Simulation summary

formula & system & functional & remark & coverage-induced change in adsorption energy from the clean surface (positive if weaker) [eV] \\
\hline
NiCp(NO) adsorbed on Si-terminated NiSi2(111) precovered with 7.8 Cl per nm² & cell cross-section 1.15 nm^2 & rev-vdW-DF2 & this method missed its lab check on clean surfaces; an adsorbed state may be short-lived; it binds differently on the clean surface & 1.22 \\
H adatom on the mixed Co/Si-terminated CoSi(100) surface with 1.9 Cp per nm² preadsorbed & cell cross-section 1.56 nm^2 & optB88-vdW//rev-vdW-DF2 & the same calculation in rev-vdW-DF2 missed its lab check on clean surfaces; the clean surface's cell may differ in width & -0.06 \\
Ni(CH2CHCH2)Cp adsorbed on Ni-terminated δ-Ni2Si(100) (axes b < a < c) precovered with 7.6 H per nm² & cell cross-section 1.05 nm^2 & rev-vdW-DF2 & this method missed its lab check on clean surfaces; it binds differently on the clean surface & 1.35 \\
CoCl on Al/Co-terminated CoAl(110) with 6.6 preadsorbed CH$_{3}$ per nm² & cell cross-section 0.91 nm^2 & optB88-vdW//rev-vdW-DF2 & the same calculation in rev-vdW-DF2 missed its lab check on clean surfaces; the program warned about an electronic state & 0.62 \\
Al(CH3)2 adsorbed on Al-terminated θ-CuAl2(001) precovered with 2.2 dmap per nm² & 1.83 nm² cell, dmap: 1-dimethylamino-2-propoxide & RPBE//rev-vdW-DF2 & the same calculation in rev-vdW-DF2 missed its lab check on clean surfaces; the surface itself rearranges; the clean surface's cell may differ in width & 0.72 \\
SiHI$_{2}$ adsorbed on Si-terminated tetragonal WSi$_{2}$(112) precovered with 4.0 N(CH$_{3}$)$_{2}$ per nm² & cell cross-section 1.24 nm^2 & RPBE//rev-vdW-DF2 & the same calculation in rev-vdW-DF2 missed its lab check on clean surfaces; an adsorbed state may be short-lived & 2.00 \\
Ir(EtCp)(cod) adsorbed on Ir(211) precovered with 7.7 O per nm² & 1.82 nm² cell, cod: 1,5-cyclooctadiene & RPBE//rev-vdW-DF2 & the same calculation in rev-vdW-DF2 missed its lab check on clean surfaces; an adsorbate's ring lies on the surface, and has nearly left its metal; it binds differently on the clean surface & 0.24 \\
BH$_{2}$(ad) on a Ru(10$\bar{1}$5) slab preloaded with 1.8 acac ligands per nm² & 1.69 nm² cell, acac: acetylacetonate & r2SCAN+rVV10//rev-vdW-DF2 & the same calculation in rev-vdW-DF2 missed its lab check on clean surfaces; the clean surface's cell may differ in width & -0.41 \\
MoOF$_{4}$ adsorbed on the Mo(110) surface precovered with 10.7 × 10^14 O atoms/cm² & cell cross-section 1.12 nm^2 & optB88-vdW//rev-vdW-DF2 & the same calculation in rev-vdW-DF2 missed its lab check on clean surfaces; the layer rearranges into a higher form than its reference, and a lower one may exist; an adsorbed state may be short-lived; it may split as it lands; the layer has a lower arrangement that the search missed & 2.06 \\
adsorbed SiH$_{3}$Cl on the Si-terminated (10$\bar{1}$2) surface of NbSi$_{2}$ at a preadsorbed Si coverage of 13.7 atoms nm⁻² & cell cross-section 1.53 nm^2 & RPBE//rev-vdW-DF2 & the same calculation in rev-vdW-DF2 missed its lab check on clean surfaces; an adsorbed state may be short-lived; the layer has a lower arrangement that the search missed; it binds differently on the clean surface & 0.41 \\
AlH(CH3) adsorbed on Al/Ir-terminated IrAl(110) precovered with 7.8 Cl per nm² & 1.02 nm² cell & rev-vdW-DF2 & this method missed its lab check on clean surfaces; the layer rearranges into a higher form than its reference, and a lower one may exist; a bond is so stretched that an adsorbate may be little more than its pieces & 0.28 \\
TaF5 adsorbed on Al-terminated Al3Ta(110) precovered with 15.1 F per nm² & 1.4 nm² cell & RPBE//rev-vdW-DF2 & the same calculation in rev-vdW-DF2 missed its lab check on clean surfaces; the surface itself rearranges; the layer rearranges into a lower form than its reference; an adsorbed state may be short-lived; the layer has a lower arrangement that the search missed; the search may have missed a lower arrangement of the layer; may include a further rebuilding of the surface; it binds differently on the clean surface & 1.04 \\
Rh(CH$_{2}$CHCH$_{2}$)$_{3}$ on NH/Rh(111) at a precoverage of 5.7 NH/nm² & cell cross-section 1.57 nm^2 & rev-vdW-DF2 & this method missed its lab check on clean surfaces; an adsorbed state may be short-lived; it may split as it lands; it binds differently on the clean surface & 1.09 \\
Al(N(CH3)2)3 adsorbed on Al/Ni-terminated NiAl(110) precovered with 4.3 N(CH3)2 per nm² & cell cross-section 1.64 nm^2 & r2SCAN+rVV10//rev-vdW-DF2 & the same calculation in rev-vdW-DF2 missed its lab check on clean surfaces; the search may have missed a lower arrangement of the layer; it binds differently on the clean surface & 2.05 \\
Si3H8 adsorbed on Si-terminated IrSi(011) (axes b < a < c) precovered with 2.5 CH2CHCH2 per nm² & cell cross-section 1.57 nm^2 & rev-vdW-DF2 & this method missed its lab check on clean surfaces; it may split as it lands; an adsorbed state may be short-lived; it binds differently on the clean surface & 0.16 \\
atomic Cl adsorbed on Ni/Si-terminated NiSi(111) precovered with 1.3 iPr-amd per nm² & 1.54 nm² cell, iPr-amd: N,N'-diisopropylacetamidinate & r2SCAN+rVV10//rev-vdW-DF2 & the same calculation in rev-vdW-DF2 missed its lab check on clean surfaces; the clean surface's cell may differ in width & -0.05 \\